| crystal | symmetry | system | functional | remark | log₁₀ of the permeability Φ (atoms m⁻¹ s⁻¹) at 100 °C | log₁₀ of the permeability Φ (atoms m⁻¹ s⁻¹) at 400 °C | log₁₀ of the permeability Φ (atoms m⁻¹ s⁻¹) at 800 °C |
|---|---|---|---|---|---|---|---|
| HfB2 | No. 191 | N_{i} diffusion, 1 bar N2 atmosphere, fastest transport direction, lying in the (001) plane, ideal dilute solution assumed, compound formation excluded | r2SCAN + harmonic transition-state theory | not checked against measurements; a lower path may have been missed | -49.0 | -19.4 | -5.5 |
| WN | No. 221 | Cl_{i} diffusion, Cl replacing N at rest, the N atom kicked out, gas reference Cl2 at 1 bar, dilute, no compounds formed | RPBE + harmonic transition-state theory on rescaled r2SCAN geometries and vibrations | not checked against measurements; the lowest interstitial has a host atom off its site, which may take a high barrier to reach; in the undisturbed crystal it would dissolve less, bind to vacancies much more strongly and perhaps move faster; one saddle of the network is mostly a move of host atoms, with an assumed prefactor; a lower path may have been missed | -101.1 | -48.5 | -24.1 |
| Al3Ti | No. 139 | I_{i} diffusion, I on the Al site with that Al atom displaced, fastest direction (nearly isotropic), 1 bar each of HI and H2, dilute limit, no compound formation | r2SCAN + harmonic transition-state theory | not checked against measurements; the lowest interstitial has a host atom off its site, which may take a high barrier to reach; a lower, broken-up form of the interstitial isn't counted; the small cell strains the saddle, raising its energy; one saddle of the network is mostly a move of host atoms, with an assumed prefactor; a lower path may have been missed; reaching this path from the most stable site may cost more | -85.8 | -40.2 | -18.9 |
| W | No. 223 | I_{i} diffusion, P_HI = P_H2 = 1 bar, hypothetical dilute solution with compound formation suppressed | r2SCAN + harmonic transition-state theory | not checked against measurements; the small cell strains the interstitial, raising its energy; the small cell strains the saddle, raising its energy | -158.9 | -80.8 | -44.5 |